According to r2SCAN, at 300 K with vibrations, cubic Cu3Zn (space group Pm-3m) has a mean atomic volume at T = 300 K (r²SCAN, lattice vibrations included) of 12.10 Å³ per atom.

According to r2SCAN, at 300 K with vibrations, cubic VCrAl2 (space group Fm-3m) has a mean atomic volume at T = 300 K (r²SCAN, lattice vibrations included) of 14.82 Å³ per atom.

At the r2SCAN, at 300 K with vibrations level, orthorhombic AlSbO4 (space group Cmmm) shows a mean atomic volume at T = 300 K (r²SCAN, lattice vibrations included) of 10.29 Å³ per atom.

According to r2SCAN, at 300 K with vibrations, cubic Al16SiAs15 (space group I-43m) has a mean atomic volume at T = 300 K (r²SCAN, lattice vibrations included) of 23.08 Å³ per atom.

According to r2SCAN, at 300 K with vibrations, rhombohedral BeGaBO4 (space group R3) has a mean atomic volume at T = 300 K (r²SCAN, lattice vibrations included) of 9.01 Å³ per atom.

At the r2SCAN+rVV10, at 300 K with vibrations level, Cu4Mn13Al11Te32 (space group P-4) shows a mean atomic volume at T = 300 K (r²SCAN, lattice vibrations included) of 30.22 Å³ per atom.

According to r2SCAN, at 300 K with vibrations, tetragonal MnNiAl2 (space group I4/mmm) has a mean atomic volume at T = 300 K (r²SCAN, lattice vibrations included) of 12.97 Å³ per atom.

At the r2SCAN, at 300 K with vibrations level, orthorhombic Nd2Zn6PbGe2 (space group Amm2) shows a mean atomic volume at T = 300 K (r²SCAN, lattice vibrations included) of 20.12 Å³ per atom.